Simulation summary

## K$_{2}$MgGeTe$_{4}$ in I$\bar{4}$2m
the study of doping limits (r²SCAN+rVV10, against HSE06's band edges) results
p-type doping limit above the VBM: 0.23 eV
n-type dopability limit below the conduction-band minimum (CBM): -0.27 eV
larger of the doping-limit offsets E$_{C}$ − E$_{lim}$(n) and E$_{lim}$(p) − E$_{V}$: 0.23 eV

## YIr$_{3}$Sn$_{2}$ in P6mm
r2SCAN meta-GGA results
enthalpy of formation: -0.50 eV per atom

## MgTlAs in P4/nmm
HSE06 hybrid DFT results
calculated smallest direct band-gap energy E$_{g}$,dir: 0.88 eV
calculated E$_{g}$ (with SOC): 0.22 eV

## Zr$_{10}$Te$_{11}$ in R3m, (0001) surface plane
r2SCAN meta-GGA results
workfunction: 4.82 eV

## BaInAsTe in P2$_{1}$/c, neutral tellurium-site vacancy (V$_{\mathrm{Te}}$)
r²SCAN+rVV10 results
change in total cell magnetization due to one vacancy: 0.00 Bohr magnetons

## MgSc$_{2}$Te$_{4}$ in P$\bar{3}$m1
r²SCAN+rVV10 results
net magnetization: 0.00 μB per atom

## Sr$_{2}$ThIr$_{8}$PbGe$_{6}$Si$_{2}$ in P4/mmm
r2SCAN meta-GGA results
bulk elastic modulus: 125 GPa

## tellurium dioxide in P2$_{1}$/c
r²SCAN+rVV10 results
calculated electronic band gap: 2.89 eV
measured: TeO2 (amorphous): optical gap 3.37 eV